A (10-10) film of C1 Ta2 (approx. thickness 8 Å, Nb instead of the outermost Ta) was studied in PBE, where its density of states within about 0.2 eV of the Fermi level equals 0.716 states/eV per atom.
In the lab, TiC (Fm-3m) shows a mean surface energy of 1.19 J/m² (polycrystal). The (110) surface of rock-salt TiC [Fm-3m] (12.3 Å film) was studied in PET-OMAD-S (machine-learned potential), where its surface energy equals 3.88 J/m².
Within PBE, the C2 Ge2 Si3 Sn1(11-20) surface [P3m1, No. 156] (3.6 Å thin film) is found to have a mean distance to the nearest neighbour of 1.976 Å, a distance between the film's outermost nuclei of 2.913 Å and a shortest distance between two atoms of 1.791 Å.
Within r2SCAN, neutral C_{i} in dhcp Pd (36 atoms per supercell) is found to have a density of states within about 0.4 eV of the Fermi level of 1.586 states/eV per atom.
Within PBE+D3(BJ), Br_{Te} (site 2 of 2) in Ga8 S1 Se5 Te2 [P3m1, No. 156] (16.7% Br substitution) is found to have a theoretical widest gap near the Fermi level of 0.276 eV and a theoretical gap between filled and empty levels of 0.000 eV.
Within PBEsol, the fcc Ir(0 0 1) surface [Fm-3m, No. 225] (21.1 Å thin film) is found to have a density of states within about 0.2 eV of the Fermi level of 0.977 states/eV per atom.
Within r2SCAN, the delta-TiH2(1 1 0) surface [Fm-3m, No. 225] (7.7 Å thin film) is found to have a distance between the film's outermost nuclei of 6.383 Å and a shortest distance between two atoms of 1.787 Å.
In4 N3 P1 [P-43m, No. 215] was studied in r2SCAN, where its bulk modulus equals 113 GPa.
Al2 As1 In1 P2 [Imm2, No. 44] was studied in PBE, where its theoretical widest gap near the Fermi level equals 1.238 eV and its theoretical gap between filled and empty levels equals 1.238 eV.
Within LDA, the Rh1 Ru3(0 0 1) surface [Cmcm, No. 63] (8.6 Å thin film) is found to have a density of states within about 0.2 eV of the Fermi level of 1.206 states/eV per atom.
A (0001) film of Ti (approximately 9 Å thick) was studied in WC, where its density of states within about 0.2 eV of the Fermi level equals 1.673 states/eV per atom.
Within EAM (force field), the Mo1 W2(0 1 0) surface [Cmmm, No. 65] (4.8 Å thin film) is found to have a surface energy of 2.68 J/m².
Within PBEsol, a (001) film of YN (about 7 Å thick, with Gd for the outermost Y) is found to have a mean distance to the nearest neighbour of 2.365 Å, a height between the outermost atoms of 4.797 Å and a distance from a replaced site to the nearest atom of the rest of the film of 2.399 Å.
Neutral Va_{Se} in Mg3 S2 Se1 [I-4m2, No. 119] (supercell size: 30 atoms, reference: pure elements) was studied in LDA (remark: doubtful: it includes the strain energy of another functional's geometry), where its formation energy equals 3.96 eV.
Within WC, neutral Y_{Ag} in Ag1 Cs2 F6 Y1 [Fm-3m, No. 225] (40 atoms per supercell) (remark: doubtful) is found to have a net spin moment of the cell of 0.354 μB and a largest spin moment on one atom of 0.168 μB.
Within PBEsol, the Au1 I3 Rb1(1 0 0) surface [C2/m, No. 12] (11.7 Å thin film) is found to have an ionization energy of 4.93 eV.